compound	symmetry	case	method	theoretical minimum direct energy gap [eV]
CdTa2O6	C2/m	-	DD-r2SCANH	6.425
Cu2AlBS4	I-4	+1.6% biaxial strain in the (001) plane, other dimensions held	SCAN	2.167